Calculated properties

compound; space group; method; median energy of the optical transitions [eV]
cubic NaCaAs (sodium calcium arsenide); F-43m, cubic; PBEsol; 3.865